r2SCAN meta-GGA run on Ir1 Ta4 W3 (space group Pmmm) finished: DOS at the Fermi level (SOC included) = 0.49 per eV per atom, SOC-corrected cohesive energy = 7.68 eV per atom
r2SCAN+rVV10 run on La6 Se1 Si2 Te3 (space group C2/m) finished: DOS at the Fermi level (SOC included) = 0.39 per eV per atom
r2SCAN meta-GGA run on Ge1 Pt3 Si2 (space group P21/m) finished: DOS at the Fermi level (SOC included) = 0.26 per eV per atom
r2SCAN meta-GGA run on SrNiIrB2 (space group I-4m2) finished: DOS at the Fermi level (SOC included) = 0.35 per eV per atom
r2SCAN+rVV10 run on Bi3 Se2 Te1 Y6 (space group C2/m) finished: DOS at the Fermi level (SOC included) = 0.43 per eV per atom
r2SCAN meta-GGA run on As1 Sc4 Te3 (space group I4/mmm) finished: DOS at the Fermi level (SOC included) = 0.49 per eV per atom
r2SCAN+rVV10 run on SrSnSb (space group P4/nmm) finished: DOS at the Fermi level (SOC included) = 0.34 per eV per atom
r2SCAN meta-GGA run on Ba6Pt2Zn (space group P-31m) finished: DOS at the Fermi level (SOC included) = 0.46 per eV per atom
r2SCAN meta-GGA run on Sc6Ge2SbS3 (space group C2/m) finished: DOS at the Fermi level (SOC included) = 0.22 per eV per atom
r2SCAN+rVV10 run on S8 Sr1 Ta4 (space group P-1) finished: DOS at the Fermi level (SOC included) = 0.37 per eV per atom
r2SCAN meta-GGA run on Au1 Ba1 Ge2 Sn1 (space group I4mm) finished: DOS at the Fermi level (SOC included) = 0.25 per eV per atom
r2SCAN meta-GGA run on La3 N6 Pa2 U1 (space group C2/m) finished: DOS at the Fermi level (SOC included) = 0.55 per eV per atom
r2SCAN meta-GGA run on Ni1 Pt6 Zr1 (space group C2/m) finished: DOS at the Fermi level (SOC included) = 0.84 per eV per atom, SOC-corrected cohesive energy = 5.64 eV per atom
r2SCAN meta-GGA run on Ge6 Ir7 Mn4 (space group Im-3m) finished: DOS at the Fermi level (SOC included) = 0.35 per eV per atom
r2SCAN+rVV10 run on Br8 Pu2 Tl3 (space group C2/m) finished: DOS at the Fermi level (SOC included) = 0.40 per eV per atom
r2SCAN meta-GGA run on Ca2YAu3 (space group Cmmm) finished: DOS at the Fermi level (SOC included) = 0.54 per eV per atom
r2SCAN meta-GGA run on Ag3 Au2 Ca1 (space group C2/m) finished: DOS at the Fermi level (SOC included) = 0.28 per eV per atom
r2SCAN meta-GGA run on BaMg2PtGa (space group P4/mmm) finished: DOS at the Fermi level (SOC included) = 0.28 per eV per atom
r2SCAN+rVV10 run on Cs6OsP4 (space group P63mc) finished: DOS at the Fermi level (SOC included) = 0.34 per eV per atom
r2SCAN meta-GGA run on Fe1 Hf4 Si1 (space group P4/mcc) finished: DOS at the Fermi level (SOC included) = 0.56 per eV per atom, SOC-corrected cohesive energy = 5.94 eV per atom
r2SCAN meta-GGA run on Al3 Ir1 Rh2 Zr3 (space group P-62m) finished: DOS at the Fermi level (SOC included) = 0.60 per eV per atom, SOC-corrected cohesive energy = 5.87 eV per atom
r2SCAN meta-GGA run on Sc4Ta2Ga3N3 (space group C2/c) finished: DOS at the Fermi level (SOC included) = 0.23 per eV per atom
r2SCAN meta-GGA run on In3 Ni1 Pt12 (space group P4/mmm) finished: DOS at the Fermi level (SOC included) = 0.81 per eV per atom
r2SCAN meta-GGA run on Al1 B8 Hf3 (space group P6/mmm) finished: DOS at the Fermi level (SOC included) = 0.13 per eV per atom, SOC-corrected cohesive energy = 6.70 eV per atom
r2SCAN+rVV10 run on wurtzite HgS (space group P63mc) finished: DOS at the Fermi level (SOC included) = 0.00 per eV per atom
r2SCAN+rVV10 run on Cl10 O1 Rb3 Sb2 (space group I4/mmm) finished: DOS at the Fermi level (SOC included) = 0.25 per eV per atom
r2SCAN meta-GGA run on Cd2 Pb1 Th1 (space group P4/mmm) finished: DOS at the Fermi level (SOC included) = 0.44 per eV per atom
r2SCAN meta-GGA run on Pu1 Sc1 Sn6 (space group P4/mmm) finished: DOS at the Fermi level (SOC included) = 0.76 per eV per atom
r2SCAN meta-GGA run on Au1 Cu2 Rh1 (space group P4/mmm) finished: DOS at the Fermi level (SOC included) = 0.78 per eV per atom
r2SCAN meta-GGA run on PdAu3In3Sn3 (space group P3m1) finished: DOS at the Fermi level (SOC included) = 0.34 per eV per atom
r2SCAN meta-GGA run on Au6 Cr1 Pd2 (space group C2/m) finished: DOS at the Fermi level (SOC included) = 0.35 per eV per atom
r2SCAN+rVV10 run on Ge1 Ta1 Te4 (space group Cmc21) finished: DOS at the Fermi level (SOC included) = 0.47 per eV per atom